Computed values

## amorphous In-Zn mixed oxide with a molar In-to-Zn ratio of 2:1, In atom (neighbours O at 2.00, 2.13, 2.15, 2.17 and 2.17 Å; nearest metal Zn at 2.98 Å; 4.38 Å from the defect) at an O vacancy holding one H (charge 0; as H on metal; the missing O was bonded to 3 In; nearest metals In at 2.1 Å, In at 2.2 Å, In at 2.8 Å, In at 2.9 Å and In at 3.5 Å)
LAK on r²SCAN geometries results
remark: not checked against measurements; a learned potential made the glass; the structure isn't a minimum in HSE06; the isotropic part lacks core polarization; this form is never the stable one in HSE06
isotropic hyperfine parameter a for In-115: -39.0 MHz
smallest-magnitude principal value of the ¹¹⁵In hyperfine tensor: -37.6 MHz
intermediate-magnitude principal value of the ¹¹⁵In hyperfine tensor: -38.8 MHz
¹¹⁵In A-tensor principal value (largest by absolute value): -40.5 MHz

## amorphous InGaZnO4 of low density (4.75 g/cm³), In atom (neighbours O at 2.05, 2.11, 2.13, 2.14 and 2.23 Å; nearest metal Zn at 2.94 Å; 4.37 Å from the defect) at an O vacancy holding one H (charge 0; as H on metal; the missing O was bonded to 2 In, 1 Ga and 1 Zn; nearest metals In at 1.9 Å, In at 2.5 Å, Zn at 2.6 Å, Ga at 2.9 Å and Zn at 3.4 Å)
HSE06 on r²SCAN geometries results
remark: not checked against measurements; a learned potential made the glass; it may ionize in a larger cell; this method's Ga and In couplings were 30 to 70% too small in two measured radicals; the isotropic part lacks core polarization; this form is never the stable one in HSE06
isotropic hyperfine parameter a for In-115: 152 MHz
smallest-magnitude principal value of the ¹¹⁵In hyperfine tensor: 150 MHz
intermediate-magnitude principal value of the ¹¹⁵In hyperfine tensor: 151 MHz
¹¹⁵In A-tensor principal value (largest by absolute value): 154 MHz

## amorphous 3:1:1 indium-gallium-zinc oxide, In atom (neighbours O at 2.09, 2.12, 2.17, 2.24 and 2.25 Å; nearest metal Ga at 2.97 Å; 6.62 Å from the defect) at an O vacancy holding one H (charge 0; as H on metal; the missing O was bonded to 2 In and 2 Zn; nearest metals Zn at 1.9 Å, In at 2.3 Å, In at 2.3 Å, Zn at 2.5 Å and Zn at 3.1 Å)
LAK on r²SCAN geometries results
remark: not checked against measurements; a learned potential made the glass; it may ionize in a larger cell; the isotropic part lacks core polarization; this form is never the stable one in HSE06
isotropic hyperfine parameter a for In-115: 85.0 MHz
smallest-magnitude principal value of the ¹¹⁵In hyperfine tensor: 84.0 MHz
intermediate-magnitude principal value of the ¹¹⁵In hyperfine tensor: 84.0 MHz
¹¹⁵In A-tensor principal value (largest by absolute value): 87.0 MHz

## amorphous 2:3:1 indium-gallium-zinc oxide, In atom (neighbours O at 2.10, 2.13, 2.16, 2.21, 2.23 and 2.36 Å; nearest metal Ga at 3.03 Å; 4.51 Å from the defect) at an O vacancy with one H 3.0 Å away (charge 0; as H on metal; the missing O was bonded to 2 Ga and 1 Zn; the metals nearest to the vacant site are Zn at 2.1 Å, In at 2.1 Å, In at 2.5 Å, Ga at 3.2 Å and Ga at 3.6 Å)
LAK on r²SCAN geometries results
remark: not checked against measurements; a learned potential made the glass; the isotropic part lacks core polarization; this form is never the stable one in HSE06
isotropic hyperfine parameter a for In-115: 74.6 MHz
smallest-magnitude principal value of the ¹¹⁵In hyperfine tensor: 72.9 MHz
intermediate-magnitude principal value of the ¹¹⁵In hyperfine tensor: 73.5 MHz
¹¹⁵In A-tensor principal value (largest by absolute value): 77.5 MHz